Computed values

HSE06 hybrid DFT run on diamond cubic Si, complex formed by a substitutional platinum atom and a substitutional boron atom (PtSi–BSi), global-minimum configuration found for each charge state finished: thermodynamic transition level ε(0/-1) relative to the valence band maximum at a hydrostatic volumetric strain of -1.5% = 0.707 eV, thermodynamic transition level ε(0/-1) relative to the valence band maximum at a hydrostatic volumetric strain of +1.5% = 0.734 eV, Ev-referenced 0/-1 charge-state transition energy at -2% biaxial strain in the (001) plane, most favourable orientation = 0.414 eV, Ev-referenced 0/-1 charge-state transition energy at +2% biaxial strain in the (001) plane, most favourable orientation = 0.515 eV, defect level E(0/-1) − Ev in the most stable orientation, uniaxially stressed along [110] to -1% strain = 0.609 eV, defect level E(0/-1) − Ev in the most stable orientation, uniaxially stressed along [110] to +1% strain = 0.644 eV
HSE06 hybrid DFT run on wurtzite GaN, complex formed by an iron atom occupying a gallium lattice site and a beryllium atom occupying a gallium lattice site (FeGa–BeGa), global-minimum configuration found for each charge state (remark: its two charges lie on unlike sites or axes; not checked against measurements) finished: thermodynamic transition level ε(0/-1) relative to the valence band maximum at a hydrostatic volumetric strain of -1.5% = 0.622 eV, thermodynamic transition level ε(0/-1) relative to the valence band maximum at a hydrostatic volumetric strain of +1.5% = 0.694 eV, Fermi level above EV at which the stable charge state changes between 0 and -1, with -2% biaxial strain in the (001) plane = 0.489 eV, Fermi level above EV at which the stable charge state changes between 0 and -1, with +2% biaxial strain in the (001) plane = 0.721 eV, defect level E(0/-1) − Ev in the most stable orientation, uniaxially stressed along [100] to -1% strain = 0.604 eV, defect level E(0/-1) − Ev in the most stable orientation, uniaxially stressed along [100] to +1% strain = 0.664 eV